Relaxed structures from a DFT study of Be on Al's site at the Al core of the 30° Shockley partial in AlAs (F-43m)

They can include metastable forms and reference structures, such as a clean host or a free molecule. Learned potentials proposed many of the starting structures, and made any amorphous part.

The defect in the dipole's cell (Al287As288Be, charge -1), relaxed in r2SCAN:
576
Lattice="21.4726 -19.6914 0.9582 20.3661 19.6914 -0.876 0 0 16.0645" pbc="T T T"
As 12.513 9.423 -0.377
Al 14.851 10.235 -0.253
Al 28.776 10.219 -0.305
As 17.219 6.143 -0.205
As 24.191 6.13 -0.175
Al 26.51 6.936 -0.224
Al 19.546 6.951 -0.172
As 19.516 9.409 -0.186
As 26.468 9.397 -0.234
Al 21.839 10.221 -0.181
As 14.876 12.697 -0.227
Al 17.21 13.514 -0.153
Al 24.151 13.496 -0.176
Al 17.289 3.688 -0.138
Al 24.275 3.672 -0.111
As 21.836 12.682 -0.146
As 17.274 15.973 -0.063
As 24.171 15.957 -0.099
Al 15.239 0.417 0.038
Al 22.073 0.401 0.029
Al 19.606 16.808 -0.041
As 12.993 -0.461 0.126
Al 26.91 -2.854 0.223
Al 13.015 -2.927 0.281
As 29.341 -6.948 0.383
As 31.691 -3.591 0.371
Al 10.744 -6.315 0.467
Al 31.67 -6.072 0.474
As 10.778 -3.9 0.471
As 8.403 -7.024 0.595
Al 6.103 -2.903 0.712
Al 34.043 -2.8 0.828
As 6.15 -0.428 0.851
Al 3.91 0.444 0.958
As 41.277 -0.421 1.065
Al 38.973 0.413 1.132
As 34.198 -0.36 1.221
As 4.235 2.888 1.207
Al 6.594 3.689 1.273
As 6.653 6.15 1.373
Al 34.476 3.737 1.494
As 34.577 6.193 1.52
Al 8.999 6.941 1.554
Al 11.346 10.273 1.609
As 11.44 2.821 1.665
As 13.707 6.142 1.708
Al 29.983 6.97 1.701
As 29.941 9.43 1.682
As 9.598 -0.615 1.757
As 32.166 3.097 1.77
Al 13.764 3.682 1.784
As 20.71 6.133 1.843
As 27.671 6.135 1.77
Al 23.033 6.943 1.834
Al 16.041 6.957 1.79
As 16.023 9.417 1.767
As 22.996 9.403 1.822
Al 18.353 10.23 1.82
Al 25.314 10.212 1.783
As 25.3 12.672 1.814
As 30.085 -0.414 1.925
As 18.46 2.862 1.891
As 25.443 2.863 1.899
Al 20.783 3.675 1.904
Al 27.77 3.668 1.87
As 18.365 12.691 1.857
Al 20.689 13.509 1.873
Al 23.059 16.803 1.936
As 23.261 -0.419 2.038
Al 25.571 0.409 2.009
As 20.74 15.97 1.96
As 16.305 -0.415 2.101
Al 11.787 0.405 2.054
Al 18.61 0.409 2.054
As 18.755 -16.816 2.209
Al 21.067 -15.987 2.17
As 21.141 -13.526 2.248
As 21.081 -3.69 2.18
Al 16.437 -2.873 2.21
Al 23.4 -2.871 2.183
Al 16.51 -12.697 2.311
Al 23.462 -12.706 2.255
As 16.527 -10.238 2.334
As 23.49 -10.245 2.283
Al 18.838 -9.424 2.287
Al 25.817 -9.427 2.325
As 18.821 -6.965 2.269
As 25.812 -6.967 2.296
Al 21.137 -6.148 2.251
As 14.139 -3.709 2.309
As 28.101 -3.682 2.27
Al 30.422 -2.808 2.307
Al 32.205 0.723 2.303
Al 14.178 -6.171 2.352
Al 28.14 -6.138 2.366
Al 9.565 -3.018 2.397
As 30.496 -10.273 2.468
Al 11.89 -9.463 2.471
As 11.879 -7.009 2.498
As 32.839 -6.941 2.513
Al 7.243 -6.212 2.614
Al 35.182 -6.148 2.728
As 7.255 -3.758 2.669
Al 7.501 0.415 2.737
As 35.236 -3.689 2.815
Al 37.589 -2.878 2.91
As 2.842 -0.422 2.975
Al 0.548 0.42 3.033
As 37.807 -0.425 3.114
Al 35.499 0.388 3.215
As 7.818 2.827 3.266
As 35.654 2.864 3.445
Al 33.375 6.956 3.544
Al 10.188 3.595 3.606
As 10.181 6.079 3.591
As 12.513 9.42 3.64
Be 31.127 3.849 3.681
As 31.098 6.107 3.662
Al 12.512 6.945 3.694
Al 28.787 10.234 3.699
As 14.944 2.858 3.832
As 29.024 2.92 3.823
As 17.213 6.134 3.812
As 24.197 6.133 3.838
Al 19.543 6.948 3.844
Al 26.518 6.946 3.781
As 19.517 9.408 3.829
As 26.475 9.409 3.78
Al 14.848 10.239 3.763
Al 21.841 10.224 3.834
As 14.868 12.704 3.79
Al 24.166 13.506 3.839
As 21.954 2.858 3.92
Al 17.279 3.676 3.882
Al 24.27 3.673 3.894
As 21.848 12.687 3.869
Al 17.202 13.515 3.866
As 24.218 15.973 3.914
As 26.711 -0.403 4.046
Al 22.098 0.403 4.034
Al 29.012 0.454 3.961
As 17.256 15.974 3.961
Al 19.586 16.806 3.979
As 19.796 -0.419 4.054
Al 15.084 0.409 4.076
As 22.219 -16.809 4.172
Al 17.583 -15.996 4.23
Al 24.548 -15.981 4.181
As 17.606 -3.699 4.214
As 24.582 -3.689 4.212
Al 19.914 -2.875 4.18
Al 26.906 -2.849 4.245
As 12.747 -0.428 4.191
As 17.664 -13.529 4.301
As 24.625 -13.521 4.266
Al 19.974 -12.707 4.263
Al 26.958 -12.704 4.33
As 19.999 -10.244 4.292
As 26.995 -10.24 4.346
Al 22.318 -9.425 4.287
As 15.35 -6.984 4.343
As 22.307 -6.964 4.267
Al 17.657 -6.157 4.279
Al 24.632 -6.146 4.29
Al 12.957 -2.885 4.302
As 13.06 -10.278 4.442
Al 15.36 -9.444 4.353
As 29.345 -6.942 4.398
As 31.705 -3.581 4.38
Al 29.33 -9.417 4.451
Al 10.689 -6.154 4.49
Al 31.675 -6.066 4.487
As 10.645 -3.659 4.502
As 8.395 -6.999 4.608
Al 6.175 -2.901 4.723
Al 34.08 -2.832 4.83
As 6.437 -0.433 4.817
Al 4.094 0.414 4.944
Al 32.28 0.717 4.888
As 41.21 -0.421 5.094
Al 38.91 0.416 5.163
As 4.265 2.872 5.214
As 34.411 -0.43 5.262
Al 6.612 3.679 5.272
As 6.662 6.143 5.377
As 32.197 3.074 5.516
Al 34.502 3.744 5.466
As 34.587 6.198 5.525
Al 9.003 6.94 5.563
Al 29.977 6.979 5.641
Al 11.346 10.275 5.623
As 11.396 2.791 5.706
As 13.695 6.123 5.729
As 29.939 9.436 5.691
Al 13.741 3.657 5.81
Al 27.757 3.671 5.772
As 27.669 6.139 5.781
Al 16.032 6.947 5.805
Al 23.034 6.942 5.844
As 16.019 9.409 5.779
As 22.995 9.401 5.838
Al 18.351 10.226 5.834
Al 25.313 10.208 5.797
As 25.295 12.666 5.836
As 18.466 2.862 5.905
As 25.434 2.864 5.901
Al 20.787 3.675 5.917
As 20.712 6.133 5.857
As 18.367 12.687 5.868
Al 20.691 13.509 5.884
Al 23.064 16.808 5.937
As 30.283 -0.349 5.958
Al 18.625 0.408 6.037
Al 25.538 0.409 6.029
As 20.745 15.971 5.964
As 16.326 -0.421 6.054
As 23.237 -0.422 6.065
As 18.738 -16.814 6.224
Al 21.055 -15.985 6.188
As 21.078 -3.692 6.202
Al 16.438 -2.878 6.209
Al 23.395 -2.873 6.201
As 21.136 -13.524 6.264
Al 16.517 -12.692 6.322
Al 23.456 -12.698 6.272
As 23.491 -10.238 6.298
Al 18.839 -9.422 6.305
Al 25.819 -9.419 6.343
As 18.82 -6.963 6.29
As 25.82 -6.957 6.312
Al 14.182 -6.177 6.35
Al 21.136 -6.149 6.269
As 14.14 -3.716 6.286
As 28.126 -3.661 6.282
Al 30.452 -2.772 6.314
Al 11.656 0.39 6.273
As 16.529 -10.234 6.354
Al 11.89 -9.467 6.443
As 11.882 -7.015 6.443
Al 28.151 -6.123 6.38
As 30.497 -10.274 6.481
As 32.836 -6.94 6.529
Al 7.238 -6.224 6.64
Al 9.536 -3.014 6.634
As 7.232 -3.774 6.723
Al 35.179 -6.149 6.754
As 35.225 -3.69 6.855
Al 37.575 -2.872 6.938
As 2.87 -0.415 6.919
Al 0.569 0.421 7
Al 7.367 0.44 6.96
As 37.765 -0.416 7.174
As 9.54 -0.606 7.257
Al 35.46 0.44 7.3
As 7.779 2.861 7.303
As 35.64 2.897 7.459
Al 33.418 6.992 7.546
Al 10.165 3.613 7.636
Al 31.147 3.74 7.603
As 10.173 6.091 7.609
As 31.107 6.201 7.66
Al 12.508 6.948 7.71
As 12.513 9.422 7.655
Al 28.777 10.219 7.71
As 14.967 2.86 7.844
As 28.863 2.89 7.821
As 17.218 6.143 7.827
Al 26.51 6.936 7.791
As 19.515 9.41 7.846
As 26.468 9.397 7.796
Al 14.851 10.234 7.778
Al 21.838 10.221 7.85
As 14.877 12.696 7.803
Al 29.036 0.445 7.906
As 21.954 2.857 7.937
Al 17.289 3.688 7.893
Al 24.273 3.672 7.905
As 24.191 6.13 7.855
Al 19.546 6.951 7.859
As 21.836 12.682 7.886
Al 17.21 13.513 7.879
Al 24.151 13.496 7.855
As 24.171 15.957 7.933
As 26.731 -0.408 8.031
As 17.275 15.972 7.968
Al 19.606 16.807 7.991
As 19.76 -0.415 8.078
Al 15.239 0.417 8.07
Al 22.073 0.401 8.058
As 22.226 -16.81 8.178
Al 17.584 -15.99 8.249
Al 24.556 -15.983 8.184
As 17.59 -3.69 8.232
As 24.585 -3.689 8.226
Al 19.901 -2.871 8.196
As 12.993 -0.461 8.158
As 17.665 -13.526 8.317
As 24.628 -13.523 8.273
Al 19.976 -12.706 8.281
Al 26.963 -12.715 8.339
As 20.002 -10.244 8.308
Al 22.32 -9.425 8.304
As 22.311 -6.965 8.282
Al 17.648 -6.15 8.296
Al 24.635 -6.146 8.305
Al 13.015 -2.927 8.313
Al 26.911 -2.854 8.252
As 26.996 -10.248 8.36
Al 15.358 -9.43 8.369
As 15.337 -6.969 8.362
As 29.341 -6.948 8.414
As 31.691 -3.593 8.399
As 13.046 -10.237 8.457
Al 29.329 -9.423 8.465
Al 10.744 -6.315 8.496
Al 31.671 -6.074 8.504
As 10.778 -3.9 8.503
As 8.403 -7.024 8.623
Al 6.103 -2.903 8.743
Al 34.045 -2.814 8.859
As 6.15 -0.428 8.883
Al 3.91 0.445 8.99
As 41.279 -0.421 9.097
Al 38.976 0.412 9.16
As 4.234 2.888 9.24
As 34.211 -0.374 9.258
Al 6.594 3.689 9.305
As 6.653 6.15 9.405
Al 34.536 3.743 9.504
As 34.58 6.196 9.542
As 32.227 3.022 9.648
Al 8.999 6.94 9.586
Al 11.346 10.272 9.641
As 11.44 2.821 9.697
As 13.707 6.142 9.741
Al 29.963 6.995 9.68
As 29.939 9.446 9.707
As 9.597 -0.615 9.79
Al 13.765 3.682 9.816
Al 27.737 3.677 9.849
As 27.665 6.14 9.8
Al 16.041 6.957 9.822
As 16.023 9.417 9.799
Al 25.313 10.212 9.812
As 25.3 12.672 9.846
As 30.08 -0.426 9.95
As 18.461 2.863 9.923
As 25.426 2.86 9.924
Al 20.784 3.676 9.933
As 20.71 6.133 9.874
Al 23.032 6.944 9.862
As 22.995 9.403 9.854
Al 18.353 10.23 9.852
As 18.365 12.69 9.889
Al 20.689 13.509 9.905
Al 25.567 0.404 10.033
As 20.74 15.97 9.992
Al 23.059 16.803 9.969
As 16.305 -0.414 10.133
As 23.257 -0.42 10.069
Al 11.787 0.405 10.086
Al 18.61 0.409 10.085
As 18.75 -16.815 10.235
Al 21.064 -15.987 10.2
As 21.08 -3.691 10.212
Al 16.438 -2.872 10.242
Al 23.398 -2.873 10.214
As 21.14 -13.526 10.279
Al 16.519 -12.695 10.339
Al 23.461 -12.707 10.287
As 23.489 -10.246 10.315
Al 18.84 -9.424 10.318
As 18.821 -6.965 10.301
As 25.811 -6.969 10.328
Al 21.137 -6.148 10.282
As 14.139 -3.707 10.341
As 28.098 -3.686 10.302
Al 30.423 -2.823 10.337
Al 32.212 0.678 10.334
As 16.528 -10.237 10.364
Al 25.816 -9.428 10.357
Al 14.179 -6.169 10.383
Al 28.14 -6.142 10.398
Al 9.565 -3.018 10.429
As 30.495 -10.274 10.5
Al 11.894 -9.46 10.495
As 11.879 -7.007 10.529
As 32.839 -6.942 10.545
Al 7.243 -6.213 10.643
As 7.255 -3.759 10.7
Al 35.184 -6.154 10.76
As 35.24 -3.696 10.848
Al 7.501 0.415 10.77
Al 37.593 -2.882 10.943
As 2.842 -0.422 11.007
As 37.818 -0.429 11.146
Al 0.549 0.42 11.066
Al 35.513 0.376 11.247
As 7.818 2.826 11.298
As 35.659 2.857 11.477
Al 10.188 3.595 11.638
As 10.181 6.079 11.623
Al 33.43 6.987 11.573
Al 31.15 3.815 11.707
As 31.101 6.252 11.694
Al 12.511 6.945 11.726
As 12.513 9.42 11.673
Al 28.783 10.237 11.731
As 17.213 6.135 11.845
Al 26.511 6.951 11.813
As 26.473 9.411 11.812
Al 14.849 10.238 11.796
As 14.868 12.702 11.824
As 14.945 2.858 11.864
As 28.889 2.859 11.856
Al 17.28 3.676 11.914
Al 24.265 3.675 11.926
As 24.195 6.134 11.87
Al 19.543 6.948 11.877
As 19.517 9.408 11.862
Al 21.841 10.224 11.867
As 21.848 12.687 11.902
Al 17.202 13.514 11.899
Al 24.166 13.506 11.871
As 24.219 15.973 11.946
Al 28.997 0.384 11.996
As 21.952 2.858 11.952
As 17.257 15.973 11.994
Al 19.587 16.805 12.012
As 19.796 -0.419 12.086
As 26.69 -0.42 12.078
Al 15.085 0.41 12.109
Al 22.097 0.403 12.066
As 22.216 -16.809 12.204
Al 24.546 -15.981 12.213
As 17.607 -3.696 12.246
As 24.575 -3.695 12.245
Al 19.914 -2.874 12.212
As 12.747 -0.428 12.223
Al 17.592 -15.997 12.263
As 17.664 -13.53 12.333
As 24.625 -13.521 12.299
Al 19.976 -12.708 12.295
As 19.998 -10.245 12.324
Al 22.318 -9.427 12.319
As 22.305 -6.967 12.299
Al 17.66 -6.154 12.311
Al 24.63 -6.152 12.322
Al 12.957 -2.884 12.334
Al 26.899 -2.865 12.278
Al 26.957 -12.705 12.362
As 26.995 -10.24 12.379
Al 15.371 -9.434 12.385
As 15.353 -6.977 12.375
As 29.345 -6.944 12.43
As 31.706 -3.586 12.414
As 13.067 -10.258 12.474
Al 29.33 -9.419 12.484
Al 10.69 -6.154 12.522
Al 31.676 -6.071 12.519
As 10.645 -3.659 12.534
As 8.395 -6.997 12.641
Al 6.175 -2.902 12.755
As 6.437 -0.434 12.85
Al 34.084 -2.844 12.862
Al 32.284 0.677 12.924
Al 4.094 0.413 12.977
As 41.212 -0.422 13.127
Al 38.914 0.415 13.198
As 4.265 2.871 13.246
As 34.423 -0.441 13.292
Al 6.612 3.679 13.304
As 6.662 6.143 13.41
Al 34.561 3.747 13.515
As 34.589 6.199 13.566
Al 9.003 6.94 13.595
As 11.396 2.791 13.738
As 32.274 3.001 13.703
Al 29.957 7.004 13.727
As 29.936 9.453 13.729
Al 11.346 10.274 13.656
Al 13.741 3.657 13.842
As 13.695 6.123 13.761
As 27.661 6.144 13.815
Al 16.032 6.947 13.838
As 16.019 9.409 13.813
Al 25.312 10.208 13.833
As 18.467 2.862 13.938
As 25.418 2.86 13.94
Al 27.728 3.681 13.858
As 20.712 6.132 13.89
Al 23.034 6.942 13.88
As 22.995 9.401 13.871
Al 18.351 10.225 13.867
As 18.367 12.686 13.901
As 25.295 12.666 13.868
Al 20.691 13.509 13.917
As 30.278 -0.359 13.995
Al 20.789 3.675 13.952
As 20.746 15.97 13.997
Al 23.064 16.808 13.969
As 16.326 -0.421 14.086
As 23.233 -0.423 14.098
Al 18.625 0.409 14.07
Al 25.534 0.404 14.069
Al 21.054 -15.985 14.221
As 21.076 -3.693 14.235
Al 16.439 -2.878 14.242
Al 23.394 -2.875 14.235
As 18.736 -16.814 14.262
As 21.135 -13.524 14.297
Al 23.456 -12.699 14.305
As 23.49 -10.238 14.331
Al 18.841 -9.423 14.338
As 18.82 -6.964 14.323
As 25.819 -6.959 14.344
Al 21.136 -6.15 14.302
As 14.14 -3.715 14.318
As 28.123 -3.664 14.315
Al 11.656 0.39 14.305
Al 16.525 -12.692 14.358
As 16.53 -10.234 14.388
Al 25.818 -9.421 14.376
Al 14.183 -6.175 14.384
Al 28.151 -6.127 14.414
Al 30.453 -2.786 14.351
As 30.497 -10.274 14.514
Al 11.893 -9.463 14.483
As 11.882 -7.012 14.476
As 32.836 -6.94 14.563
Al 7.238 -6.225 14.675
Al 9.537 -3.015 14.667
Al 35.179 -6.15 14.788
As 7.232 -3.775 14.756
As 35.225 -3.691 14.892
Al 37.576 -2.873 14.971
As 2.87 -0.415 14.952
Al 0.569 0.421 15.034
Al 7.368 0.44 14.992
As 37.766 -0.416 15.206
As 9.54 -0.606 15.289
Al 35.461 0.44 15.34
As 7.779 2.861 15.335
As 35.644 2.897 15.522
As 10.173 6.091 15.642
Al 33.418 6.992 15.597
Al 10.165 3.613 15.668
As 31.108 6.201 15.707
Al 12.508 6.948 15.742
Al 31.15 3.74 15.761
As 14.967 2.86 15.876
As 28.862 2.889 15.87
Al 29.035 0.444 15.954
As 21.955 2.857 15.973
As 19.761 -0.415 16.111
As 26.73 -0.408 16.066
As 22.226 -16.81 16.211
Al 24.556 -15.984 16.216
Al 19.901 -2.871 16.23
Al 17.586 -15.99 16.293
As 24.628 -13.523 16.306
Al 19.976 -12.706 16.315
As 20.002 -10.244 16.341
Al 22.32 -9.425 16.337
As 22.311 -6.965 16.315
Al 17.648 -6.15 16.329
Al 24.634 -6.146 16.338
As 17.59 -3.69 16.264
As 24.585 -3.689 16.259
As 17.665 -13.526 16.355
Al 26.963 -12.715 16.372
As 26.996 -10.248 16.393
Al 15.358 -9.43 16.404
As 15.337 -6.969 16.395
As 13.046 -10.237 16.493
Al 29.329 -9.422 16.498
